Relaxed structures from a DFT study of interstitial C at the Si core of the Lomer edge dislocation in SiC (F-43m)

They can include metastable forms and reference structures, such as a clean host or a free molecule. Learned potentials proposed many of the starting structures, and made any amorphous part.

The defect in the dipole's cell (C281Si280, net moment 2 μB), relaxed in r2SCAN:
561
Lattice="15.3561 -15.482 -1.5404 15.3562 15.482 1.5401 0 0 12.3218" pbc="T T T"
Si 15.286 -13.819 0
C 13.894 -12.65 0
C 16.915 -12.719 0
Si 15.733 -9.392 0
Si 18.803 -9.43 0
Si 12.729 -9.315 0
Si 9.724 -9.203 0
C 14.267 -8.26 0
C 17.298 -8.296 0
C 20.406 -8.334 0
C 8.185 -8.189 0
C 11.264 -8.202 0
Si 6.651 -5.151 0.001
Si 9.726 -5.155 0.001
Si 12.741 -5.073 0
Si 15.741 -4.995 -0.001
Si 18.823 -4.948 0
Si 21.967 -4.881 0
Si 25.119 -4.884 0
C 8.189 -4.166 0.002
C 11.204 -4.06 0
C 5.183 -4.043 0.003
C 14.181 -3.92 -0.003
C 17.225 -3.865 -0.001
C 20.345 -3.793 0
C 26.745 -3.795 0
C 23.545 -3.696 0
Si 7.057 -0.995 0.008
Si 9.382 -1.035 0.001
Si 4.162 -0.671 -0.001
Si 12.289 -0.74 -0.025
Si 1.111 -0.583 0
Si 15.291 -0.6 -0.001
Si 18.375 -0.521 0
Si 28.724 -0.517 0
Si 21.559 -0.366 0
Si 25.535 -0.365 0
C 15.052 -14.907 1.541
Si 14.058 -11.561 1.54
Si 17.094 -11.626 1.541
C 15.644 -10.482 1.542
C 18.722 -10.541 1.544
C 12.667 -10.369 1.541
Si 8.186 -7.176 1.541
Si 11.269 -7.182 1.541
Si 14.284 -7.194 1.541
Si 17.319 -7.189 1.542
Si 20.423 -7.193 1.544
Si 23.537 -7.21 1.541
C 6.64 -6.168 1.541
C 9.733 -6.17 1.541
C 12.777 -6.117 1.541
C 15.788 -6.084 1.541
C 18.862 -6.07 1.542
C 21.985 -6.036 1.541
Si 8.195 -3.16 1.541
Si 5.262 -2.994 1.541
Si 11.143 -3.019 1.541
Si 14.073 -2.844 1.541
Si 17.115 -2.767 1.541
Si 20.266 -2.67 1.541
Si 26.828 -2.67 1.54
Si 23.546 -2.54 1.54
C 6.789 -2.018 1.541
C 9.621 -2.047 1.541
C 3.926 -1.751 1.541
C 12.495 -1.792 1.54
C 15.495 -1.686 1.54
C 18.577 -1.618 1.54
C 28.522 -1.614 1.54
C 21.781 -1.483 1.54
C 25.315 -1.482 1.54
Si 10.492 1.238 1.54
Si 6.037 1.482 1.54
Si 2.981 1.608 1.541
Si 13.422 1.57 1.54
C 8.778 1.685 1.542
Si 16.455 1.653 1.54
Si 19.454 1.756 1.54
Si 27.637 1.759 1.54
Si 22.258 2.086 1.54
Si 24.83 2.087 1.54
C 7.712 2.575 1.54
C 11.729 2.617 1.54
C 4.64 2.684 1.541
C 14.818 2.75 1.54
C 17.838 2.83 1.54
C 20.708 3.051 1.54
C 26.379 3.051 1.54
C 23.543 3.324 1.54
Si 9.733 5.933 1.54
Si 6.583 5.978 1.54
Si 12.9 6.031 1.54
Si 15.986 6.086 1.54
Si 18.996 6.167 1.54
Si 22.001 6.279 1.541
C 8.172 7.109 1.54
C 11.289 7.115 1.54
C 14.415 7.173 1.54
C 17.456 7.221 1.54
C 20.461 7.28 1.541
Si 19 10.421 1.542
Si 12.907 10.528 1.54
Si 15.998 10.494 1.54
C 14.512 11.619 1.54
C 17.565 11.579 1.54
Si 15.301 -13.82 3.081
C 13.906 -12.65 3.081
C 16.952 -12.721 3.081
Si 15.737 -9.392 3.082
Si 18.809 -9.431 3.086
Si 12.731 -9.315 3.081
Si 9.725 -9.203 3.081
C 14.269 -8.261 3.082
C 17.302 -8.297 3.084
C 20.411 -8.334 3.09
C 8.185 -8.189 3.081
C 11.265 -8.202 3.081
Si 6.651 -5.151 3.08
Si 9.726 -5.155 3.081
Si 12.741 -5.073 3.082
Si 15.741 -4.995 3.083
Si 18.824 -4.948 3.083
Si 21.968 -4.881 3.082
Si 25.12 -4.885 3.081
C 8.19 -4.166 3.079
C 11.204 -4.06 3.082
C 5.183 -4.043 3.078
C 14.181 -3.92 3.084
C 17.225 -3.865 3.082
C 20.346 -3.793 3.081
C 26.746 -3.795 3.081
C 23.546 -3.696 3.081
Si 7.057 -0.995 3.073
Si 9.382 -1.035 3.08
Si 4.162 -0.671 3.082
Si 12.289 -0.74 3.106
Si 1.111 -0.583 3.082
Si 15.291 -0.599 3.082
Si 18.375 -0.521 3.081
Si 28.724 -0.517 3.081
Si 21.559 -0.366 3.081
Si 25.535 -0.365 3.081
C 10.656 0.269 3.124
C 5.865 0.392 3.076
C 2.775 0.517 3.08
C 13.642 0.485 3.083
C 16.697 0.567 3.081
C 19.777 0.67 3.081
C 27.319 0.672 3.081
C 22.728 1.069 3.081
C 24.363 1.069 3.081
Si 8.062 3.654 3.122
Si 11.48 3.728 3.072
Si 4.847 3.781 3.087
Si 14.622 3.843 3.079
Si 17.666 3.917 3.08
Si 20.612 4.102 3.081
Si 26.471 4.103 3.081
Si 23.542 4.29 3.081
C 6.523 4.842 3.099
C 9.747 4.751 3.065
C 12.97 4.911 3.078
C 16.073 4.993 3.081
C 19.057 5.111 3.081
C 22.013 5.274 3.081
C 25.069 5.274 3.081
Si 11.29 8.269 3.079
Si 14.404 8.286 3.08
Si 17.446 8.291 3.081
Si 20.46 8.302 3.081
C 9.739 9.44 3.08
C 12.86 9.4 3.08
C 15.942 9.399 3.081
C 18.955 9.371 3.081
Si 14.63 12.721 3.081
Si 17.688 12.664 3.081
C 16.259 13.811 3.081
C 15.059 -14.906 4.621
Si 14.066 -11.562 4.621
Si 17.113 -11.629 4.621
C 18.748 -10.555 4.621
C 15.656 -10.486 4.621
C 12.672 -10.371 4.621
Si 8.185 -7.176 4.621
Si 11.269 -7.182 4.621
Si 14.285 -7.195 4.622
Si 17.322 -7.19 4.624
Si 20.426 -7.195 4.626
Si 23.541 -7.212 4.622
C 6.64 -6.167 4.62
C 9.732 -6.17 4.621
C 12.777 -6.118 4.622
C 15.789 -6.084 4.623
C 18.864 -6.07 4.624
C 21.988 -6.037 4.622
Si 8.19 -3.162 4.618
Si 5.258 -2.998 4.617
Si 11.137 -3.023 4.625
Si 14.069 -2.844 4.631
Si 17.111 -2.764 4.623
Si 20.265 -2.669 4.622
Si 26.829 -2.67 4.621
Si 23.546 -2.54 4.621
C 9.617 -2.052 4.623
C 6.78 -2.023 4.61
C 3.925 -1.752 4.621
C 12.489 -1.797 4.641
C 15.487 -1.683 4.624
C 18.573 -1.616 4.622
C 28.523 -1.614 4.621
C 21.779 -1.482 4.621
C 25.315 -1.482 4.621
Si 10.211 1.395 4.598
Si 6.213 1.452 4.616
Si 3.029 1.601 4.62
Si 13.359 1.578 4.616
Si 16.434 1.655 4.62
Si 19.447 1.757 4.62
Si 27.642 1.759 4.621
Si 22.256 2.086 4.621
Si 24.831 2.086 4.621
C 8.131 2.42 4.599
C 11.62 2.643 4.617
C 4.753 2.665 4.62
C 14.778 2.751 4.62
C 17.824 2.829 4.621
C 20.704 3.05 4.621
C 26.383 3.05 4.621
C 23.543 3.324 4.621
Si 9.742 5.929 4.617
Si 6.588 5.974 4.636
Si 12.902 6.031 4.618
Si 15.986 6.085 4.621
Si 18.995 6.166 4.621
Si 22.002 6.279 4.621
C 8.178 7.107 4.621
C 11.292 7.115 4.617
C 14.416 7.173 4.62
C 17.456 7.221 4.621
C 20.461 7.28 4.621
Si 19 10.421 4.62
Si 12.907 10.528 4.62
Si 15.998 10.493 4.621
C 14.512 11.619 4.621
C 17.565 11.579 4.621
Si 15.306 -13.819 6.161
C 13.91 -12.651 6.161
C 16.96 -12.722 6.161
Si 15.742 -9.395 6.161
Si 18.82 -9.438 6.161
Si 12.732 -9.316 6.161
Si 9.725 -9.203 6.161
C 14.273 -8.263 6.161
C 17.309 -8.303 6.161
C 20.425 -8.349 6.161
C 8.185 -8.189 6.161
C 11.266 -8.204 6.161
Si 6.649 -5.152 6.16
Si 9.723 -5.156 6.161
Si 12.738 -5.075 6.163
Si 15.739 -4.995 6.164
Si 18.822 -4.945 6.162
Si 21.968 -4.881 6.161
Si 25.121 -4.885 6.161
C 8.186 -4.166 6.16
C 11.201 -4.063 6.164
C 5.181 -4.044 6.158
C 14.178 -3.921 6.167
C 17.221 -3.863 6.162
C 20.344 -3.792 6.161
C 26.746 -3.795 6.161
C 23.546 -3.696 6.161
Si 7.042 -1.023 6.158
Si 9.346 -1.041 6.16
Si 4.173 -0.67 6.161
Si 12.219 -0.696 6.163
Si 1.118 -0.582 6.161
Si 15.265 -0.593 6.161
Si 18.365 -0.519 6.161
Si 28.727 -0.517 6.161
Si 21.555 -0.366 6.161
Si 25.536 -0.365 6.161
C 5.891 0.387 6.158
C 10.495 0.367 6.162
C 2.79 0.518 6.161
C 13.591 0.504 6.161
C 16.675 0.571 6.161
C 19.768 0.672 6.161
C 27.322 0.673 6.161
C 22.726 1.069 6.161
C 24.362 1.069 6.161
Si 8.174 3.571 6.157
Si 4.893 3.768 6.162
Si 11.471 3.751 6.159
Si 14.614 3.845 6.16
Si 17.662 3.918 6.161
Si 20.61 4.102 6.161
Si 26.474 4.102 6.161
Si 23.542 4.289 6.161
C 6.582 4.79 6.162
C 9.774 4.769 6.157
C 12.973 4.913 6.16
C 16.07 4.991 6.161
C 19.055 5.111 6.161
C 22.013 5.273 6.161
C 25.071 5.273 6.161
Si 11.292 8.268 6.16
Si 14.405 8.285 6.161
Si 17.446 8.291 6.161
Si 20.46 8.302 6.161
C 9.741 9.44 6.161
C 12.86 9.399 6.16
C 15.942 9.399 6.161
C 18.955 9.372 6.16
Si 14.63 12.721 6.162
Si 17.687 12.664 6.162
C 16.26 13.811 6.162
C 15.059 -14.906 7.701
Si 14.066 -11.562 7.701
Si 17.113 -11.629 7.701
C 18.748 -10.555 7.701
C 15.656 -10.486 7.701
C 12.672 -10.371 7.701
Si 8.184 -7.177 7.701
Si 11.268 -7.183 7.701
Si 14.285 -7.196 7.701
Si 17.322 -7.192 7.699
Si 20.426 -7.195 7.696
Si 23.541 -7.212 7.7
C 6.639 -6.167 7.701
C 9.73 -6.171 7.701
C 12.777 -6.121 7.701
C 15.79 -6.088 7.7
C 18.864 -6.071 7.698
C 21.988 -6.037 7.7
Si 8.187 -3.165 7.701
Si 5.253 -3.003 7.701
Si 11.128 -3.02 7.701
Si 14.053 -2.833 7.701
Si 17.104 -2.762 7.701
Si 20.262 -2.668 7.701
Si 26.829 -2.67 7.701
Si 23.546 -2.54 7.701
C 6.774 -2.033 7.701
C 9.61 -2.047 7.701
C 3.926 -1.751 7.702
C 12.458 -1.771 7.701
C 15.474 -1.677 7.701
C 18.567 -1.615 7.701
C 28.524 -1.613 7.701
C 21.776 -1.482 7.701
C 25.315 -1.482 7.701
Si 6.226 1.441 7.701
Si 10.152 1.426 7.702
Si 3.039 1.601 7.701
Si 13.338 1.589 7.701
Si 16.426 1.657 7.701
Si 19.443 1.757 7.701
Si 27.644 1.759 7.701
Si 22.255 2.086 7.701
Si 24.831 2.086 7.701
C 8.174 2.405 7.702
C 11.601 2.648 7.701
C 4.769 2.66 7.701
C 14.769 2.752 7.701
C 17.819 2.829 7.701
C 20.702 3.05 7.701
C 26.384 3.05 7.701
C 23.543 3.323 7.701
Si 6.613 5.947 7.702
Si 9.749 5.934 7.701
Si 12.904 6.032 7.701
Si 15.986 6.085 7.701
Si 18.995 6.166 7.701
Si 22.001 6.279 7.701
C 8.185 7.104 7.701
C 11.296 7.118 7.701
C 14.417 7.173 7.701
C 17.456 7.221 7.701
C 20.461 7.28 7.701
Si 18.999 10.42 7.7
Si 12.907 10.527 7.702
Si 15.998 10.493 7.702
C 14.512 11.619 7.702
C 17.564 11.579 7.702
Si 15.301 -13.82 9.242
C 13.906 -12.65 9.242
C 16.952 -12.721 9.242
Si 15.737 -9.393 9.24
Si 18.809 -9.431 9.237
Si 12.73 -9.316 9.241
Si 9.724 -9.203 9.241
C 14.269 -8.262 9.241
C 17.302 -8.299 9.239
C 20.411 -8.334 9.232
C 8.184 -8.189 9.242
C 11.264 -8.203 9.241
Si 6.649 -5.152 9.242
Si 9.723 -5.156 9.242
Si 12.738 -5.075 9.239
Si 15.739 -4.996 9.238
Si 18.822 -4.948 9.239
Si 21.967 -4.881 9.24
Si 25.12 -4.885 9.241
C 8.186 -4.166 9.243
C 11.201 -4.063 9.239
C 5.181 -4.044 9.244
C 14.178 -3.921 9.235
C 17.222 -3.864 9.24
C 20.344 -3.793 9.24
C 26.746 -3.795 9.241
C 23.545 -3.696 9.241
Si 7.042 -1.023 9.244
Si 9.346 -1.041 9.243
Si 4.173 -0.67 9.242
Si 12.219 -0.696 9.24
Si 1.118 -0.582 9.242
Si 15.265 -0.593 9.242
Si 18.365 -0.52 9.242
Si 28.727 -0.517 9.241
Si 21.555 -0.366 9.241
Si 25.535 -0.365 9.241
C 5.891 0.387 9.245
C 10.496 0.367 9.241
C 2.79 0.518 9.242
C 13.591 0.504 9.241
C 16.675 0.571 9.241
C 19.767 0.672 9.241
C 27.322 0.673 9.241
C 22.726 1.069 9.241
C 24.362 1.069 9.241
Si 8.174 3.571 9.246
Si 4.893 3.768 9.241
Si 11.472 3.751 9.244
Si 14.614 3.845 9.242
Si 17.662 3.918 9.242
Si 20.61 4.102 9.242
Si 26.474 4.102 9.241
Si 23.542 4.289 9.242
C 6.582 4.79 9.241
C 9.774 4.769 9.246
C 12.973 4.913 9.243
C 16.07 4.992 9.242
C 19.055 5.111 9.241
C 22.013 5.273 9.241
C 25.07 5.273 9.241
Si 11.292 8.268 9.243
Si 14.405 8.285 9.242
Si 17.446 8.291 9.241
Si 20.459 8.302 9.241
C 9.741 9.44 9.242
C 12.86 9.399 9.242
C 15.942 9.399 9.242
C 18.955 9.373 9.241
Si 14.631 12.721 9.242
Si 17.688 12.664 9.242
C 16.261 13.812 9.242
C 15.052 -14.907 10.782
Si 14.058 -11.562 10.782
Si 17.094 -11.627 10.781
C 15.644 -10.483 10.781
C 18.722 -10.542 10.778
C 12.667 -10.369 10.782
Si 8.185 -7.176 10.782
Si 11.268 -7.182 10.782
Si 14.284 -7.194 10.781
Si 17.319 -7.19 10.78
Si 20.422 -7.194 10.778
Si 23.537 -7.21 10.781
C 6.64 -6.167 10.783
C 9.731 -6.17 10.782
C 12.776 -6.118 10.781
C 15.788 -6.084 10.78
C 18.862 -6.071 10.78
C 21.985 -6.037 10.781
Si 8.19 -3.162 10.785
Si 5.258 -2.998 10.786
Si 11.137 -3.024 10.778
Si 14.069 -2.845 10.772
Si 17.111 -2.765 10.78
Si 20.264 -2.669 10.781
Si 26.828 -2.67 10.781
Si 23.546 -2.54 10.781
C 9.617 -2.052 10.78
C 6.78 -2.023 10.793
C 3.925 -1.752 10.782
C 12.489 -1.797 10.762
C 15.488 -1.684 10.779
C 18.573 -1.617 10.781
C 28.523 -1.614 10.781
C 21.778 -1.483 10.781
C 25.315 -1.482 10.781
Si 10.211 1.396 10.805
Si 6.213 1.452 10.787
Si 3.029 1.601 10.782
Si 13.359 1.578 10.787
Si 16.434 1.655 10.783
Si 19.447 1.757 10.782
Si 27.642 1.759 10.782
Si 22.256 2.086 10.782
Si 24.831 2.086 10.782
C 8.131 2.419 10.804
C 11.62 2.643 10.785
C 4.753 2.665 10.783
C 14.778 2.751 10.782
C 17.824 2.829 10.782
C 20.704 3.05 10.782
C 26.383 3.05 10.782
C 23.543 3.324 10.782
Si 9.742 5.929 10.786
Si 6.588 5.974 10.767
Si 12.902 6.031 10.784
Si 15.987 6.086 10.782
Si 18.995 6.167 10.782
Si 22.001 6.279 10.782
C 8.178 7.106 10.782
C 11.292 7.114 10.786
C 14.416 7.173 10.782
C 17.456 7.221 10.782
C 20.461 7.281 10.782
Si 18.999 10.42 10.783
Si 12.907 10.528 10.782
Si 15.998 10.493 10.782
C 14.512 11.619 10.782
C 17.564 11.579 10.782
C 10.656 0.269 12.279
C 5.865 0.392 12.327
C 2.775 0.517 12.323
C 13.642 0.485 12.319
C 16.697 0.566 12.321
C 19.777 0.67 12.322
C 27.319 0.672 12.322
C 22.728 1.069 12.322
C 24.363 1.069 12.322
Si 8.062 3.654 12.281
Si 11.48 3.728 12.331
Si 4.847 3.781 12.316
Si 14.622 3.843 12.323
Si 17.666 3.918 12.322
Si 20.612 4.102 12.322
Si 26.471 4.103 12.322
Si 23.541 4.29 12.322
C 6.523 4.842 12.304
C 9.748 4.751 12.338
C 12.97 4.911 12.324
C 16.073 4.993 12.322
C 19.057 5.112 12.322
C 22.013 5.274 12.322
C 25.069 5.274 12.322
Si 11.29 8.269 12.323
Si 14.404 8.286 12.322
Si 17.446 8.291 12.322
Si 20.459 8.302 12.322
C 9.739 9.44 12.322
C 12.859 9.4 12.322
C 15.941 9.399 12.322
C 18.955 9.372 12.323
Si 14.63 12.721 12.322
Si 17.687 12.664 12.322
C 16.26 13.812 12.321
